First-principles data

Calculations on NaMg₂PBr₂ (P3̄m1) with r²SCAN+rVV10 yield a calculated density of 3.23 g/cm³, an energy above the convex hull of competing phases of 56 meV atom⁻¹ and a cohesion energy of 3.19 eV/atom.